DFT results

With HSE06, we obtain for C40 tantalum disilicide a density of states N(E) averaged over approximately EF ± 0.2 eV of 0.279 states/eV per atom.